Simulation summary

rhombohedral elemental antimony (space group No. 166), substitutional Pb dopant, 1 in 32 by DFT-LDA (remark: doubtful: it includes the strain energy of another functional's geometry) -> substitution energy 0.04 eV
HfTaSi (space group No. 69), (110) face, 4.5 Å film by GGA-PBE -> mean distance to the nearest neighbour 2.660 Å, distance between the film's outermost nuclei 2.995 Å, shortest distance between two atoms 2.623 Å
CoFe, (110) film, about 12 Å thick, with Ti for the outermost Fe by GGA-PBEsol -> magnetic moment 1.40 μB/atom
ScIr3, (111) film, about 9 Å thick by r²SCAN -> theoretical band gap 0.00 eV
InAlNSb (space group No. 156) by r²SCAN -> formation energy -0.09 eV/atom
GeSi4C (space group P3m1), neutral F interstitial, 24-atom cell, from the pure elements by GGA-PBEsol -> formation energy -2.56 eV
BeCd4Zn3Te8 (space group No. 6), neutral Zn vacancy defect (site 1 of 3), 32-atom cell, from the pure elements by GGA-PBE (remark: doubtful: it includes the strain energy of another functional's geometry) -> formation energy 1.19 eV
Sb2Te3 (diantimony tritelluride) (space group No. 62) by r2SCAN+D3(BJ) -> hole mass (harmonic mean over directions) 1.509 m_e [experiment: Sb2Te3 (trigonal, R-3m): hole mass 0.34 m_e (density-of-states)]